At the HSE06@PBE level, InGa$_3$Se$_2$S$_2$ (space group P3m1, trigonal) (at a pressure of 6 GPa) shows a calculated energy band gap of 1.52 eV.